First-principles data

[HISS] elemental silicon-I, substitutional chlorine (Cl_Si), net spin 1 μB at charge +2 and 0 μB at charge +1 (remark: the spin is unsure; may be a broken-symmetry spin state): mass-weighted lattice relaxation ΔQ between the +2 and +1 charge states = 2.48 amu^½ Å, largest single-atom relaxation between charge states +2 and +1 = 0.36 angstrom
[r2SCAN with HSE06 band edges] zinc-blende boron monophosphide [F-43m], tantalum incorporated on the boron sublattice (Ta_B): upper limit of the stable charge-state range = 2 e, lowest stable charge state = 0.00 e
[rev-vdW-DF2] CCCC(ads) → 2 C2(ads) on Rh(111) (remark: not checked against measurements): Δ_rE for separately adsorbed species = 0.17 eV
[HSE06 on r2SCAN geometries] amorphous Ga-Zn oxide (Ga:Zn = 1:5), O atom (bonded to 1 Ga and 3 Zn; 2.72 Å from the defect) at an O vacancy holding one H (charge -1; as H on metal; the missing O was bonded to 2 Ga and 1 Zn; nearest metals Ga at 1.7 Å, Zn at 1.8 Å, Ga at 2.5 Å, Zn at 3.1 Å and Zn at 3.3 Å) (remark: such values missed their lab check; a learned potential made the glass; metals trap two of the electrons, and in HSE06 such forms are almost never as stable as charge +1; the sign means little, as η is near 1): ¹⁷O C_Q = -2.43 MHz
[transition-state theory on ωB97M-V//r2SCAN+rVV10] OH-terminated amorphous SiO2 (4.1 OH nm⁻²), reaction O-H* + Hf(NEtMe)4 → O-Hf(NEtMe)3* + HNEtMe (Hf(NEtMe)4 = tetrakis(ethylmethylamido)hafnium) at a full inhibitor layer of butylphosphonic acid (bound by BuPO3H2 + OH* → PC4H10O3* + H2O; 3.4 per nm²), less one molecule per cell,, 1.45 nm² cell, gas at 10 Pa (remark: not checked against measurements; an unconfirmed saddle; one patch of a glass that a learned potential made; the separated products may be too high; the slab has a lower form; with estimated vibrations): log10 of the site-normalised net rate (s⁻¹) at 150 °C, parallel reactions not considered = 3.8, log10 of the site-normalised net rate (s⁻¹) at 250 °C, parallel reactions not considered = 2.0, log10 of the site-normalised net rate (s⁻¹) at 350 °C, parallel reactions not considered = 0.5
[RPBE//rev-vdW-DF2] molybdenum adatoms on the (110) face of molybdenum, 1.12 nm² cell (remark: not checked against measurements; lies above a mixture of thinner and denser layers in rev-vdW-DF2): average formation energy per adsorbed species at 3.6 per square nanometre, referred to solid molybdenum = 0.61 eV, average formation energy per adsorbed species at 5.3 per square nanometre, referred to solid molybdenum = 0.56 eV, average formation energy per adsorbed species at 7.1 per square nanometre, referred to solid molybdenum = 0.40 eV, average formation energy per adsorbed species at 8.9 per square nanometre, referred to solid molybdenum = 0.37 eV, average formation energy per adsorbed species at 10.7 per square nanometre, referred to solid molybdenum = 0.24 eV, average formation energy per adsorbed species at 12.5 per square nanometre, referred to solid molybdenum = 0.16 eV
[r²SCAN] amorphous InGaZnO4, O atom (bonded to 1 In and 2 Ga; 3.95 Å from the defect) at an O vacancy (charge +2; the missing O was bonded to 2 In, 1 Ga and 1 Zn; nearest metals Ga at 2.2 Å, Zn at 2.4 Å, In at 2.4 Å, In at 3.0 Å and Zn at 3.4 Å) (remark: such values missed their lab check; a learned potential made the glass): ¹⁷O C_Q = 3.56 MHz, asymmetry parameter η of the electric field gradient tensor = 0.78
[RPBE on r2SCAN geometries] clean (111) surface of platinum, one impact of a neutral 14.3 eV Xe atom, incident at 45° from the normal, on a line that passes 0.97 Å from Pt at the top and 1.34 Å from Pt at the top, slab at 0 K, at the moment of the greatest force on the projectile (remark: not checked against measurements; one trajectory, not a mean): potential energy referenced to the undisturbed surface and a distant projectile = 7.42 eV
[RPBE] the Si adatom on Hf/Si-terminated C49 HfSi2(001), ideal cut (remark: not checked against measurements; this ideal face wouldn't be stable in equilibrium): effective formation energy at 300 °C relative to the stoichiometric bulk crystal = -0.58 eV
[r2SCAN on r2SCAN+rVV10 geometries] amorphous sp²-bonded BN, one Ne atom, at one cell's bottleneck, in a ring of 9 B and 9 N atoms, centred 2.17 Å from the nearest atom of the undisturbed glass, closest contact Ne to N 2.36 Å (remark: not checked against measurements; the glass is a bond-switching model): permeation barrier (highest point on the lowest-barrier path through the glass, relative to the free gas) = 0.60 eV
[r2SCAN with HSE06 band edges] orthorhombic lead(II) zirconate, silver incorporated on the lead sublattice (Ag_Pb), on the 4h site with 8 O neighbours at a mean 2.73 Å, in the growth that favours it most, with chemical potentials relative to the elements of 0 eV for Ag and -1.39 eV for Pb (remark: not checked against measurements): E_f(q = +1, E_F = E_VBM) = 1.11 eV, E_f(q = 0, E_F = E_VBM) = 1.88 eV, E_f(q = -1, E_F = E_VBM) = 2.39 eV, E_f(q = -2, E_F = E_VBM) = 6.26 eV, E_f(q = -3, E_F = E_VBM) = 9.55 eV, formation energy ΔE_f with the Fermi level at the center of the bandgap = 0.46 eV
[r2SCAN+rVV10] bare β-Si3N4(0001), etch step *NH + HF(g) → F (on 1 Si) + *NH-H (HF splitting its H-F bond; once the site has reacted with 1 HF), 1.50 nm² cell (remark: not checked against measurements; no saddle was found; the barrier from the intact adsorbed state is unknown; the surface is metastable, as it has a lower form): activation energy relative to the start of the reaction path = 0.00 eV